Computed values

## RhTl₃O₃ (#11)
r2SCAN+rVV10 results
average net Bader charge per Tl atom: 0.63 e
average net Bader charge per Rh atom: 1.30 e
average net Bader charge per O atom: -1.06 e

## PdCs₃F₅ (#127)
r2SCAN meta-GGA results
average net Bader charge per Cs atom: 0.91 e
average net Bader charge per Pd atom: 1.03 e
average net Bader charge per F atom: -0.75 e

## TbCu2In (Fm-3m)
r2SCAN meta-GGA results
average net Bader charge per Tb atom: 1.43 e
average net Bader charge per Cu atom: -0.61 e
average net Bader charge per In atom: -0.21 e

## SnAu (#63)
r2SCAN meta-GGA results
average net Bader charge per Au atom: -0.71 e
average net Bader charge per Sn atom: 0.71 e

## Hf6Fe2N (P21/c)
r2SCAN meta-GGA results
average net Bader charge per Hf atom: 1.06 e
average net Bader charge per Fe atom: -2.20 e
average net Bader charge per N atom: -1.96 e

## AgCo₃La₆ (#11)
r2SCAN meta-GGA results
average net Bader charge per La atom: 0.98 e
average net Bader charge per Co atom: -1.54 e
average net Bader charge per Ag atom: -1.25 e

## CrFeZn2 (P4mm)
r2SCAN meta-GGA results
average net Bader charge per Cr atom: 0.33 e
average net Bader charge per Fe atom: -0.06 e
average net Bader charge per Zn atom: -0.14 e

## ZnBa (#194)
r2SCAN+rVV10 results
average net Bader charge per Ba atom: 0.79 e
average net Bader charge per Zn atom: -0.79 e

## Co₂Y₃ (#65)
r2SCAN meta-GGA results
average net Bader charge per Y atom: 0.99 e
average net Bader charge per Co atom: -1.49 e

## AgAl7 (R-3m)
r2SCAN meta-GGA results
average net Bader charge per Ag atom: -0.59 e
average net Bader charge per Al atom: 0.08 e

## Pd₂Ni₃Se₈ (#12)
r2SCAN meta-GGA results
average net Bader charge per Ni atom: 0.48 e
average net Bader charge per Pd atom: 0.21 e
average net Bader charge per Se atom: -0.23 e

## C15 Au₂Na
r2SCAN meta-GGA results
average net Bader charge per Na atom: 0.82 e
average net Bader charge per Au atom: -0.41 e